According to HSE06-D3(BJ)//r²SCAN+rVV10 with a CCSD(T) cluster correction, the reaction O-H* + SiH2I2 → O-SiHI2* + H2 (first ligand exchange) on α-cristobalite SiO2(101) at a hydroxyl coverage of 4.9 nm⁻² (one OH per silanol Si) (simulation cell of area 1.63 nm²) (remark: not checked against measurements) has a ΔE_ads of the pre-reaction complex (negative when bound) of -0.71 eV, a ΔE from infinitely separated reactants to infinitely separated products of -1.40 eV, a net energy change for adsorption plus surface reaction, starting from separated reactants and excluding product desorption of -1.47 eV and a desorption energy of the gas-phase product of 0.06 eV.
According to r²SCAN+rVV10, the reaction BH3(g) + H* → BH2* + H2(g) (exchange with a surface group; the two bonds swap partners) at a surface Si atom on hydrogen-terminated Si(001)-2×1 surface with one phosphorus atom just beneath the reaction site (surface supercell of 2.36 nm²) (remark: not checked against measurements) has an adsorption energy of the reactant before it reacts (negative values mean binding) of -0.88 eV and a reaction energy after desorption of the gaseous product, relative to the separated reactants of -0.27 eV.
At the r²SCAN+rVV10 level, the reaction SnCl2(g) + H* → SnHCl2* (insertion in a surface bond) at a surface Ge atom on hydrogen-terminated Ge(110) surface (surface supercell of 1.36 nm²) (remark: not checked against measurements) shows an adsorption energy of the reactant before it reacts (negative values mean binding) of -0.65 eV and a product energy referenced to the separated reactants of -0.68 eV.
According to RPBE//r²SCAN+rVV10, the reaction Ga(CH3)3(g) → Ga(CH3)2* + CH3* (dissociative adsorption; Ga(CH3)2 goes to the N atom and CH3 to the Ga atom) at two bonded surface atoms (bare Ga and bare N) on bare (10-10) face of GaN with +3.0% strain parallel to the surface (surface supercell of 1.40 nm²) (remark: not checked against measurements) has an adsorption energy of the reactant before it reacts (negative values mean binding) of -0.16 eV and a product energy referenced to the separated reactants of -1.18 eV.
According to HSE06-D3(BJ)//r²SCAN+rVV10, the reaction AsH2C(CH3)3(g) + CH3* → AsHC(CH3)3* + CH4(g) (exchange with a surface group; the molecule's H atom bonds to the surface group's C atom, and the rest of the molecule stays on the surface) at a surface In atom on otherwise clean (2×4)-reconstructed (001) surface of InP with mixed dimers (H on an adjacent P, 2.77 nm² surface cell) (remark: not checked against measurements) has an adsorption energy of the reactant before it reacts (negative values mean binding) of -1.09 eV, a reaction energy after desorption of the gaseous product, relative to the separated reactants of -1.51 eV, an E_rxn with the gaseous product still adsorbed, relative to the separated reactants of -1.66 eV and a desorption energy of the gaseous product of 0.15 eV.
According to HSE06-D3(BJ)//r²SCAN+rVV10, the reaction Al(CH3)3(g) → Al(CH3)2* + CH3* (dissociative adsorption; Al(CH3)2 goes to the N atom and CH3 to the In atom) at two bonded surface atoms (bare In and bare N) on clean InN(10-10) (1.61 nm² cell) (remark: not checked against measurements) has an adsorption energy of the reactant before it reacts (negative values mean binding) of -2.60 eV and a product energy referenced to the separated reactants of -3.10 eV.
At the r²SCAN+rVV10 level, the reaction O-H* + SnMe4 → O-SnMe3* + CH4 (first ligand exchange) on hydroxylated bixbyite In2O3(111), OH_br density = 3.4 nm⁻² (br = bridging) (surface supercell of 1.78 nm²) (remark: not checked against measurements) shows an adsorption energy of the reactant before it reacts (negative values mean binding) of -0.74 eV, a reaction energy after desorption of the gaseous product, relative to the separated reactants of -0.78 eV, a reaction energy for the lowest-energy site found, between separated reactants and separated products of -1.25 eV, an E_rxn with the gaseous product still adsorbed, relative to the separated reactants of -1.04 eV and a desorption energy of the gaseous product of 0.26 eV.
At the ωB97M-V//r²SCAN+rVV10 level, the reaction HfCp(NMe2)3 → Hf(C5H5)(NMe2)2* + NMe2* (dissociative adsorption) on clean monoclinic HfO2(-111) (surface supercell of 1.31 nm²) (remark: not checked against measurements; a more strongly bound state lies off this path) shows an adsorption energy of the reactant before it reacts (negative values mean binding) of -3.22 eV.
According to r²SCAN+rVV10, the etch step H2O2(g) → H2O (near the surface, with no covalent bond to it) + O (on its neighbour Si and the site's own Si), with the surface's Si-Si (the named bond) parted (the first reaction of H2O2 near the Si-Si back bond of (*Si)2Si(OH)2; once the site has reacted with 1 H2O) on Si(111) with one H on each top Si atom (cell area 1.15 nm²) (remark: not checked against measurements) has a ΔE_ads before reaction (negative if bound) of -0.52 eV and an energy of reaction, separated reactants to product of -5.56 eV.
According to HSE06-D3(BJ)//r²SCAN+rVV10 with a ωB97M-V cluster correction, the reaction GeCl4(g) → GeCl3* + Cl* (dissociative adsorption; GeCl3 goes to the Ge atom and Cl to the Si atom) at the two atoms of one dimer (bare Si and bare Ge) on 2×1-reconstructed Si(001), otherwise H-terminated (surface supercell of 2.36 nm²) (remark: not checked against measurements) has an adsorption energy of the reactant before it reacts (negative values mean binding) of -0.57 eV and a product energy referenced to the separated reactants of -3.25 eV.
According to r²SCAN+rVV10, the reaction AsH3(g) + H* → AsH2* + H2(g) (exchange with a surface group; the molecule's H atom bonds to the surface group's H atom, and the rest of the molecule stays on the surface) at a surface P atom on In0.5Ga0.5P(001) 2×2 surface under H coverage (one hydrogen bonded to each dimer, in-plane cell area 1.28 nm²) (remark: not checked against measurements; one random arrangement of the alloy) has an adsorption energy of the reactant before it reacts (negative values mean binding) of -0.33 eV, a reaction energy after desorption of the gaseous product, relative to the separated reactants of 0.41 eV, an E_rxn with the gaseous product still adsorbed, relative to the separated reactants of 0.37 eV and a desorption energy of the gaseous product of 0.04 eV.
At the r²SCAN+rVV10 level, the reaction SiH3CH3(g) → SiH2CH3* + H* (dissociative adsorption) at the two atoms of one dimer (bare Si and bare Si) on clean Si(001)-2×1, with one C atom just under the site (2.36 nm² cell) (remark: not checked against measurements) shows an adsorption energy of the reactant before it reacts (negative values mean binding) of -0.57 eV and a product energy referenced to the separated reactants of -2.45 eV.
According to RPBE//r²SCAN+rVV10, the reaction NH3(g) + CH3* → NH2* + CH4(g) (exchange with a surface group; the molecule's H atom bonds to the surface group's C atom, and the rest of the molecule stays on the surface) at a surface B atom next to Ga on otherwise hydrogen-covered GaN(0001) surface (H on 3 of every 4 surface atoms, including a neighbouring Ga, 1.05 nm² slab cell) (remark: not checked against measurements) has an adsorption energy of the reactant before it reacts (negative values mean binding) of -1.12 eV, a reaction energy after desorption of the gaseous product, relative to the separated reactants of -1.05 eV, an E_rxn with the gaseous product still adsorbed, relative to the separated reactants of -0.90 eV and a desorption energy of the gaseous product of -0.14 eV.
According to r²SCAN+rVV10, the etch step CHF3(g) → CHF (on 1 O) + 2 F (each on 1 Ir) (CHF3 breaking its C-F bond) on bare IrO2(110) (1.20 nm² cell) (remark: not checked against measurements) has a ΔE_ads before reaction (negative if bound) of -0.98 eV and an energy of reaction, separated reactants to product of -2.69 eV.
At the r²SCAN+rVV10 level, the etch step (*N)2ZrF2 + H2O(g) → (*N)ZrF2(OH) + *NH (H2O breaking the Zr-N back bond; once the site has reacted with 1 HF; Zr in place of the reacting Si atom; the site also has a dative bond to *NH; the site also has a dative bond to *NH2) on β-Si3N4(0001) with 6.0 NH2 and 6.0 NH per nm² (1.50 nm² cell) (remark: not checked against measurements) shows a ΔE_ads prior to reaction (< 0 when bound) of -0.68 eV and a relative energy of the product (separated reactants = 0) of -0.70 eV.
At the RPBE//r²SCAN+rVV10 level, the reaction O-H* + AlEt3 → O-AlEt2* + C2H6 (first ligand exchange) on amorphous Ta2O5 with 4.7×10¹⁴ OH/cm² (surface supercell of 1.27 nm²) (remark: not checked against measurements; one patch of a glass that a learned potential made) shows an adsorption energy of the reactant before it reacts (negative values mean binding) of -0.09 eV, a reaction energy after desorption of the gaseous product, relative to the separated reactants of -2.32 eV, a reaction energy for the lowest-energy site found, between separated reactants and separated products of -2.52 eV and an E_rxn with the gaseous product still adsorbed, relative to the separated reactants of -1.36 eV.
According to ωB97M-V//r²SCAN+rVV10, the reaction O-AlMe2* + O3 → O-AlMe(OOOMe)* (oxidant's insertion; following O-H* + AlMe3 → O-AlMe2* + CH4; the grafted Al is bonded to one O and one OH of the surface) on hydroxylated α-Al2O3(0001) surface (15.3 bridging OH nm⁻²) (surface supercell of 1.37 nm²) (remark: not checked against measurements; its electronic state is in doubt; the surface has already gained unpaired spins) has an adsorption energy of the reactant before it reacts (negative values mean binding) of -1.40 eV.
According to RPBE//r²SCAN+rVV10, the ligand transfer F* + Hacac → acac* + HF, which hands acac to a top Zr atom (originally bonded to 5 F and 3 O) on fluorinated monoclinic ZrO2(-111), with 18.0 F per nm² (1.33 nm² cell) (remark: not checked against measurements; the starting site has a lower form; the surface is metastable, as it has a lower form) has a ΔE_ads before reaction (negative if bound) of 0.04 eV and a ΔE_rxn (separated reactants → separated products, lowest-energy surface configuration found) of 0.77 eV.
According to r²SCAN+rVV10, the ligand transfer F* + SiHCl(CH3)2 → Cl* + SiHF(CH3)2, which hands Cl to the added Al atom (originally bonded to 5 F) on α-AlF3(01-12) with one added AlF3 unit (1.92 nm² cell) (remark: not checked against measurements) has a ΔE_ads before reaction (negative if bound) of -1.10 eV, a ΔEr from isolated reactants to desorbed products of 0.17 eV, an energy change from the separated reactants to the products as adsorbed, desorption not included of -0.16 eV, a product desorption energy of 0.33 eV and a ΔE_rxn (separated reactants → separated products, lowest-energy surface configuration found) of -0.08 eV.
According to rev-vdW-DF2//r²SCAN+rVV10, the etch step *TiCl + HCl(g) → *TiCl-Cl + H (on 1 O) (HCl splitting its H-Cl bond) on chlorinated (110) surface of rutile TiO2 bearing 2.6 Cl/nm² at terminal sites and 2.6 Cl/nm² at bridging sites (cell area 1.15 nm²) (remark: not checked against measurements; includes the strain of a crowded layer; sensitive to the slab's thickness) has a ΔE_ads before reaction (negative if bound) of -0.56 eV.
According to rev-vdW-DF2//r²SCAN+rVV10, the reaction GeH4(g) → GeH3* + H* (dissociative adsorption) at the two atoms of one dimer (bare Si and bare Si) on clean Si(001)-(2×1) with a subsurface Sb atom under the reaction site (surface supercell of 2.36 nm²) (remark: not checked against measurements) has an adsorption energy of the reactant before it reacts (negative values mean binding) of -0.35 eV and a product energy referenced to the separated reactants of -1.94 eV.
At the HSE06-D3(BJ)//r²SCAN+rVV10 level, the ligand transfer Cl* + Al(CH3)3 → CH3* + AlCl(CH3)2, which hands CH3 to a top Ni atom (originally bonded to 5 Cl) on (10-14) NiCl2 surface (cell area 1.44 nm²) (remark: not checked against measurements) shows a ΔE_ads before reaction (negative if bound) of -1.17 eV.